DFT results

compound, space group, method, bulk modulus [GPa]
orthorhombic WPt₂, "Immm, no. 71", DFT (r2SCAN), 316